Computed values

With HSE06, we obtain for the neutral H interstitial in CaNi4Sb2 (P42/mnm) (28-atom cell) a density of electronic states g(E) within roughly 0.4 eV on either side of the Fermi level of 0.509 states/eV per atom.
Calculations on Co incorporated on the Cu sublattice in YNi3Cu2 (P6/mmm) (1 in 12) with r²SCAN yield a cell length a of 4.909 Å, a unit cell dimension c of 3.919 Å, a ⟨d_NN⟩ (dopant site, 6-fold coordination) of 2.396 Å and a volumetric strain based on volume per atom of -0.069 %.
With r²SCAN, we obtain for a neutral Mg-on-Zn antisite (site 1 of 2) in Mg3Zn4O7 (C2/m) (42-atom cell, from the pure elements) a formation enthalpy of -2.90 eV.
Calculations on F incorporated on the O sublattice in calcium titanate (R-3) (1 in 24) with PBEsol yield a total spin magnetic moment of the cell of 1 μ_B and a max. atomic spin moment m_s of 0.302 μ_B.
With PET-OMAD-S (machine-learned potential), we obtain for Al incorporated on the Si sublattice (site 4 of 5) in SnSi9 (Cm) (1 in 45) a substitutional energy of 0.40 eV.
With optPBE-vdW, we obtain for a (010)-oriented film of Zr2ZnAl (about 8 Å thick (on the ordered crystal's own axes), with Sn for the outermost Al) a work function of 3.64 eV.
Calculations on the (001) facet of Ba2Ca3Ag2 (C2/m) (8.8 Å film) with HSE06 (remark: doubtful: it includes the strain energy of another functional's geometry) yield an E_surf of 0.46 J m-2.
With r²SCAN, we obtain for MgSb2 (Cmce) (remark: doubtful) a density of electronic states g(E) within roughly 0.4 eV on either side of the Fermi level of 0.154 states/eV per atom.
Calculations on the (001) facet of Rh5In6 (Immm) (13.6 Å film) with HSEsol (remark: doubtful: it includes the strain energy of another functional's geometry) yield an E_surf of 1.36 J m-2.
With HSE06, we obtain for PtNi2Si3 (R3m) a density of electronic states g(E) within roughly 0.4 eV on either side of the Fermi level of 0.326 states/eV per atom.
With LDA, we obtain for HfTiSnS6 (Cm) a cell volume per atom of 20.3 Å^3/atom.
Calculations on SrPd2Bi2 (P-1) with r2SCAN+D3(BJ) yield a density of electronic states g(E) within roughly 0.4 eV on either side of the Fermi level of 0.440 states/eV per atom.
Calculations on the (010) facet of MgBi2O4 (C2/m) (5.0 Å film) with HSEsol yield a calculated energy gap of 2.48 eV.
With PBEsol+DMFT, we obtain for Pd substituting for Al in TaCo2Al (Fm-3m) (1 in 8) a maximum dynamically screened moment of a d shell in the paramagnetic state of 0.493 μ_B and a highest instantaneous on-site magnetic moment of the d electrons of 1.460 μ_B.
With r2SCAN+D3(BJ), we obtain for a two-dimensional structure of NaTaBr6 (C2/m) (1 layer) a directionally averaged hole effective mass (harmonic mean) of 1.995 m_e.
Calculations on LaCoGa6 (P4/mmm) with LDA yield a density of electronic states g(E) within roughly 0.4 eV on either side of the Fermi level of 0.407 states/eV per atom.
With r²SCAN, we obtain for Ge incorporated on the Ga sublattice in Ga2Al4AsSb5 (Pmm2) (1 in 8) (remark: doubtful) a substitutional energy of 1.33 eV.
With HSE12, we obtain for BaIr (P63/mmc) a density of electronic states g(E) within roughly 0.4 eV on either side of the Fermi level of 0.887 states/eV per atom.
With LDA, we obtain for Ge incorporated on the P sublattice (site 2 of 2) in GaAl6P4As3 (Imm2) (1 in 8) (remark: doubtful: it includes the strain energy of another functional's geometry) a substitutional energy of 2.19 eV.
Calculations on P substituting for Se (site 1 of 4) in In3Se2S (P3m1) (1 in 12) with r2SCAN+D3(BJ) yield a cell length a of 3.991 Å, a unit cell dimension c of 24.57 Å, a ⟨d_NN⟩ (dopant site, 3-fold coordination) of 2.494 Å and a volumetric strain based on volume per atom of -0.645 %.
With PBEsol, we obtain for Pb incorporated on the Ge sublattice (site 9 of 13) in Ge13Si3 (R3m) (1 in 39) (remark: doubtful: it relaxed to a cell whose proportions differ from the given one's by over 8%) a substitutional energy of 1.01 eV.
With HSE06@PBE, we obtain for a two-dimensional structure of Ga2SeS (P-3m1) (2 layers) a calculated energy gap of 2.62 eV.
With PBEsol, we obtain for RbCaBrI2 (P21/m) (remark: without LO-TO splitting) a highest Γ-point phonon frequency of 223 cm^-1.
Calculations on the (0001) facet of Mg3Zr2 (R-3m) (12.9 Å film) with HSE06 yield a calculated energy gap of 0.00 eV.
Calculations on the (100) facet of Co2PtSi2 (P4/mbm) (13.2 Å film) with LDA (remark: doubtful: it includes the strain energy of another functional's geometry) yield an E_surf of 2.57 J m-2.
With HSE06+D3(BJ), we obtain for HfSn2S6 (C2/m) a calculated energy gap of 1.59 eV.
Calculations on Sr2HfPbO6 (P21/c) with SevenNet-0+D3(BJ) (machine-learned potential) (remark: without LO-TO splitting) yield a highest Γ-point phonon frequency of 693 cm^-1.
With r2SCAN+SOC, we obtain for BaMg2Ag4Zn (R-3m) a density of electronic states g(E) within roughly 0.4 eV on either side of the Fermi level of 0.411 states/eV per atom.
With MACE-MPA-0 (machine-learned potential), we obtain for a neutral missing Ir atom in Mo3Ir2Cu3 (R32) (32-atom cell, from the pure elements) a formation enthalpy of 2.85 eV.
With r2SCAN+rVV10, we obtain for a neutral P-on-Pb antisite in KPbP (P63mc) (24-atom cell, from the pure elements) a formation enthalpy of 0.93 eV.
With MACE-MPA-0 (machine-learned potential), we obtain for Y3GaSe6 (Cmc21) a Debye temperature (elastic) of 237.2 K.
Calculations on Pd incorporated on the Ag sublattice (site 2 of 5) in SrLaAg10 (Pmmm) (1 in 20) with PBEsol yield a substitutional energy of -0.45 eV.